Simulation summary

With DFT-r2SCAN, we obtain for Zr5Si4 (P41212) (T = 600 K) (remark: metallic, and in good metals electrons carry most of the heat; by r2SCAN, their part is 8.9 W/(m K) at 300 K; the lattice part leaves out scattering by electrons, so may be too high) an intragranular κ_lat along the a axis (grain size 100 nm) of 2.6 W/m-K, a lattice contribution to the thermal conductivity along b within one grain of size 100 nm of 2.6 W/m-K and a grain-interior phonon thermal conductivity parallel to c at 100 nm grain size of 2.2 W/m-K.
With DFT-r2SCAN, we obtain for melilite-type Dy2Be2GeO7 a Dy-projected ⟨ωph⟩ of 134 1/cm, a Be-projected ⟨ωph⟩ of 697 1/cm, a Ge-projected ⟨ωph⟩ of 316 1/cm and an O-projected ⟨ωph⟩ of 482 1/cm.
With HSE06 with spin–orbit coupling, we obtain for valence-band holes in Sr4Al6O12S (I-43m) (remark: The holes are so heavy that they may hop rather than move in bands, which the calculation assumes) a S at carrier concentration 1e+18 cm⁻³ and T = 900 K of 821 uV/K, a S at carrier concentration 1e+19 cm⁻³ and T = 900 K of 622 uV/K, a S at carrier concentration 1e+20 cm⁻³ and T = 900 K of 424 uV/K and a S at carrier concentration 1e+21 cm⁻³ and T = 900 K of 220 uV/K.
With r2SCAN+rVV10, we obtain for CrPSeS3 (C2/m) a volume per atom of 21 Å³ per atom.
Calculations on BaMnSi2S6 (C2/c) with DFT-r2SCAN (remark: without LO-TO splitting) yield a top zone-centre optical mode of 586 1/cm.
Calculations on BeCdSn2As4 (I-42m) with HSE06 with spin–orbit coupling yield a thermopower S (undoped, a direction, 300 K) of -560 uV/K, a thermopower S (undoped, a direction, 600 K) of -351 uV/K, a thermopower S (undoped, a direction, 900 K) of -252 uV/K, a Seebeck coefficient along c at zero doping and T = 300 K of -574 uV/K, a Seebeck coefficient along c at zero doping and T = 600 K of -299 uV/K and a Seebeck coefficient along c at zero doping and T = 900 K of -189 uV/K.
With DFT-HSE06, we obtain for Ca2MnZrO6 (P21/c) a high-frequency dielectric constant of 4.97, a n of 2.23, a birefringence magnitude of 0.019, a below-gap reflectance of 0.145 and an electronic polarizability αe of 15.8 Å³ per formula unit.
Calculations on Ca2ZnPN (P21/m) with DFT-r2SCAN yield a frequency of the strongest IR mode of 291 1/cm, an IR intensity of the most intense mode of 1320 km/mol, a sum of infrared (IR) band intensities of 4040 km/mol and a highest longitudinal-optic (LO) polar mode frequency of 676 1/cm.
With r2SCAN with spin–orbit coupling, we obtain for valence-band holes in RbNaS (P4/nmm) a S at carrier concentration 1e+18 cm⁻³ and T = 300 K of 623 uV/K, a S at carrier concentration 1e+19 cm⁻³ and T = 300 K of 427 uV/K, a S at carrier concentration 1e+20 cm⁻³ and T = 300 K of 244 uV/K and a S at carrier concentration 1e+21 cm⁻³ and T = 300 K of 100 uV/K.
Calculations on RbSc3F10 (Pmma) with DFT-r2SCAN (remark: has imaginary modes) yield a largest imaginary phonon frequency of -18 1/cm, a phonon cut-off frequency ν_max of 654 1/cm and a highest long-wavelength LO phonon frequency ωLO of 649 1/cm.
With DFT-r2SCAN, we obtain for La2MgPtO6 (P21/c) (at 600 K) a frequency ω at which the normalized cumulative κL reaches 50% of 53 1/cm and a frequency ω at which the normalized cumulative κL reaches 90% of 155 1/cm.
With DFT-r2SCAN, we obtain for YScTeO6 (P-31c) a formation energy per atom of -2.7 eV/atom.